First-principles data

DFT (r2SCAN) predicts that ScMnCu4Ga2 in P4/mmm has a N(EF) of 0.29 per eV per atom.
DFT (r2SCAN) predicts that Zr5Fe6Al intermetallic in Immm, #71 has a N(EF) of 0.78 per eV per atom.
DFT (r2SCAN) gives Sc3NiIr2 intermetallic in Cmmm, #65 a N(EF) of 0.42 per eV per atom.
DFT (r2SCAN) gives Sr5Pd2Au2 intermetallic in Cmce, #64 a N(EF) of 0.48 per eV per atom.